Calculations on cubic ordered Mg₀.₂₅Zn₀.₇₅Te (P4̄3m, No. 215) with derived from HSE06, and from the study of doping limits (r2SCAN+rVV10, against HSE06's band edges) yield an energy span from the hole-doping limit to the electron-doping limit of 2.27 eV. With derived from HSE06, and from the study of doping limits (r2SCAN+rVV10, against HSE06's band edges), we obtain for orthorhombic HgBaGeTe₄ (Ama2, No. 40) an energy span from the hole-doping limit to the electron-doping limit of 1.03 eV. Calculations on Sr2AlSbO6 (Fm-3m) with derived from HSE06, and from the study of doping limits (r2SCAN, against HSE06's band edges) yield an energy span from the hole-doping limit to the electron-doping limit of 2.57 eV. With derived from HSE06, and from the study of doping limits (r2SCAN, against HSE06's band edges), we obtain for Ca3Ga2N4 (C2/c) an energy span from the hole-doping limit to the electron-doping limit of 2.05 eV. Calculations on monoclinic calcium metavanadate (C2/m, No. 12) with derived from HSE06, and from the study of doping limits (r2SCAN, against HSE06's band edges) yield an energy span from the hole-doping limit to the electron-doping limit of 1.44 eV. With derived from HSE06, and from the study of doping limits (r2SCAN, against HSE06's band edges), we obtain for tetragonal ordered ZnTe₀.₂Se₀.₈ (I4̄, No. 82) an energy span from the hole-doping limit to the electron-doping limit of 2.66 eV. With derived from HSE06, and from the study of doping limits (r2SCAN, against HSE06's band edges), we obtain for CdZnSeS (R3m) an energy span from the hole-doping limit to the electron-doping limit of 2.48 eV. With derived from HSE06, and from the study of doping limits (r2SCAN, against HSE06's band edges), we obtain for pyrochlore lanthanum hafnium oxide (Fd3̄m, No. 227) an energy span from the hole-doping limit to the electron-doping limit of 3.97 eV. With derived from HSE06, and from the study of doping limits (r2SCAN, against HSE06's band edges), we obtain for triclinic CaAsP₂ (P1̄, No. 2) an energy span from the hole-doping limit to the electron-doping limit of 2.07 eV. Calculations on monoclinic CdCu₂SiTe₂S₂ (C2, No. 5) with derived from HSE06, and from the study of doping limits (r2SCAN, against HSE06's band edges) yield an energy span from the hole-doping limit to the electron-doping limit of 0.74 eV. Calculations on orthorhombic SrCsP (Pnma, No. 62) with derived from HSE06, and from the study of doping limits (r2SCAN, against HSE06's band edges) yield an energy span from the hole-doping limit to the electron-doping limit of 1.67 eV. Calculations on orthorhombic Pt₃Ta₂S₈ (Pbam, No. 55) with derived from HSE06, and from the study of doping limits (r2SCAN+rVV10, against HSE06's band edges) yield an energy span from the hole-doping limit to the electron-doping limit of 2.40 eV.